Simulation summary

- CoGe2 (I4/mcm), (101) surface, 7.5 Å film: DFT-HSE06 work function φ 4.73 eV
- Ta2NbRu3 (P4/mmm), (110) surface, 4.3 Å film: DFT-r2SCAN (remark: doubtful) density of electronic states g(E) within roughly 0.2 eV on either side of the Fermi level 1.140 states/eV per atom
- zinc-blende indium monoarsenide (F-43m), rhenium on the indium site, 3.7% Re substitution: DFT-PBEsol (remark: doubtful) total magnetic moment per cell 0.491 Bohr magnetons, largest local spin magnetic moment μ_spin 0.147 Bohr magnetons
- IrB (P4/nmm), (100) surface, 4.3 Å film: DFT-HSE06 (remark: doubtful) density of electronic states g(E) within roughly 0.2 eV on either side of the Fermi level 0.397 states/eV per atom
- CdAs2 (cadmium diarsenide) (I4_122), niobium on the cadmium site, 1-in-8 replacement: DFT-r2SCAN calculated highest occupied to lowest unoccupied eigenvalue gap 0.000 eV
- MoAl5 (P6_322), sodium on the aluminum site (site 1 of 3), 1-in-40 replacement: DFT-HSE06 density of electronic states g(E) within roughly 0.4 eV on either side of the Fermi level 0.158 states/eV per atom
- magnesium aluminium oxide spinel, mercury on the aluminum site, 1-in-16 replacement: DFT-r2SCAN total magnetic moment per cell 1 Bohr magnetons, largest local spin magnetic moment μ_spin 0.216 Bohr magnetons
- ZrTaCoNi3 (R3m): DFT-r2SCAN (remark: doubtful: the average over energy may be far from the value at the Fermi level itself, and can even change the other way) density of electronic states g(E) within roughly 0.4 eV on either side of the Fermi level 1.038 states/eV per atom
- Pt4Se7Te (P3m1): HSE06+D3(BJ) density of electronic states g(E) within roughly 0.4 eV on either side of the Fermi level 0.193 states/eV per atom
- Zr3SnTe8 (P6_3mc), neutral tellurium interstitial, 24-atom supercell: DFT-HSE06 density of electronic states g(E) within roughly 0.4 eV on either side of the Fermi level 0.189 states/eV per atom
- Ti2Ir2SiGe (P-6m2): vdW-DF-cx density of electronic states g(E) within roughly 0.4 eV on either side of the Fermi level 0.658 states/eV per atom
- (100) Nb2Ti3C5 surface (C2/m), 4.4 Å thin film: DFT-PBEsol density of electronic states g(E) within roughly 0.2 eV on either side of the Fermi level 0.645 states/eV per atom